According to DFT-r2SCAN, Mg$_4$Pd$_2$Ag$_3$ (space group No. 164) has a G of 21.5 GPa, a tensile modulus of 59.6 GPa, a Poisson's coefficient ν of 0.38, a D$_{calc}$ of 6.91 g cm⁻³, a modulus of hydrostatic compression of 85.8 GPa and a universal anisotropy index A^U of 17. At the DFT-r2SCAN level, Ba$_2$Zn(PO$_4$)$_2$ (space group No. 12) shows a band gap E$_g$ neglecting spin-orbit coupling (r2SCAN) of 4.17 eV. According to DFT-r2SCAN, CaY$_2$Ni$_4$Al$_2$ (space group No. 12) has an unscreened plasma frequency of 3.41 eV, an rms Fermi velocity ⟨v_F²⟩^(1/2) of 3.69 ×10⁵ m/s, an interconnect figure of merit ρλ of 17.1 ×10⁻¹⁶ Ω m², a minimum plasma energy ħω_p of 2.38 eV, an ω$_p$,max of 4.57 eV and a resistivity × MFP along the best axis of 10.6 ×10⁻¹⁶ Ω m². At the DFT-r2SCAN level, KTlIn$_2$Cl$_8$ (space group No. 82) shows a band gap E$_g$ neglecting spin-orbit coupling (r2SCAN) of 3.95 eV. According to r2SCAN+rVV10, C$_6$H$_{13}$Cl$_2$NO (space group No. 2) has an electron band mass of 3.10 mₑ. At the r2SCAN+rVV10 level, Cs$_3$PrAc$_2$Se$_6$ (space group No. 12) shows an electron effective mass along b of 0.49 mₑ, a m$_e$* (6° from [100]) of 0.50 mₑ and an electron effective mass along a direction 6° from the reciprocal axis c* of 0.60 mₑ. According to DFT-r2SCAN, Nb$_4$AuC$_2$As (space group No. 187) has an optical dielectric constant (real part, 633 nm) of -2.2 and an imaginary permittivity ε″ at 633 nm of 20. At the DFT-r2SCAN level, LiTlIrF$_6$ (space group No. 15) (remark: Some of its fitted couplings may be false, so none of these values can be relied on) shows a mean Ir spin moment together with the spin it induces in its surroundings of 1 μ_B. At the r2SCAN+U level, Tl$_2$PbNpI$_8$ (space group No. 10) shows a net magnetic moment μ of 0.00 μB/atom. According to r2SCAN+rVV10, C$_{16}$H$_{26}$Co$_2$O$_4$P$_2$ (space group No. 2) has a formation energy per atom of -0.24 eV atom⁻¹. According to GW (G0W0 from HSE06), ZnNi4O8 (space group R-3m) has a calculated band gap E$_g$ of 1.64 eV. At the DFT-r2SCAN level, Li$_2$IrCuH$_6$ (space group No. 164) shows a cohesive energy per atom with spin-orbit coupling (SOC) of 3.06 eV atom⁻¹. According to r2SCAN+rVV10, C$_6$H$_6$N$_2$O$_3$ (space group No. 2) has an average Bader volume of C of 7.6 Å3, an average Bader volume of H of 5.6 Å3, an average Bader volume of O of 17.9 Å3 and an average Bader volume of N of 12.5 Å3. At the r2SCAN+U level, SrCoSeO6 (space group C2) shows a nearest-neighbour Se–O distance of 1.79 Å, a nearest-neighbour Co–O distance of 1.82 Å and a nearest-neighbour Sr–O distance of 2.50 Å. According to DFT-HSE06, ScTiSnN (space group No. 164) has a calculated band gap E$_g$ of 0.00 eV. At the DFT-r2SCAN level, YScGe (space group I4/mmm) (remark: metallic, and in good metals electrons carry most of the heat) shows a bulk modulus divided by modulus of rigidity of 1.40, a longitudinal speed of sound of 5.50 km s⁻¹, a transverse sound velocity of 3.33 km s⁻¹, a v$_m$ of 3.68 km s⁻¹, a Debye temperature of 384 K and a minimum lattice contribution to the thermal conductivity of 0.83 W/m·K.